First-principles data

formula	case	method	remark	Fermi level above the amorphous La2O3 VBM at which charge states +2 and +1 have equal formation energy [eV]
oxygen vacancy (V_O) close to the interface between amorphous La2O3 and amorphous SiO2	interface 2, depth 4.0 Å into a-La2O3, 4 lanthanum neighbors	r2SCAN	one site in one model; a metastable level in HSE06; the defect moves or rebonds away from this site; not converged with the cell's size; a lower structure may be missing; the same calculation in HSE06 missed its lab check	2.47